DFT results

We ran DD-PBE0 on HSE06 geometries on the H-Fe pair (Hᵢ–Feᵢ) in elemental silicon (charge 0, spin 3/2, about Cs symmetry, nucleus: Si with 4 Si at 2.36 to 2.39 Å and 1 Fe at 2.88 Å, 2.88 Å from the atom with the most spin, mean of 2 alike) and found that its net spin on the atom (in its Voronoi cell) is 0.004 electrons.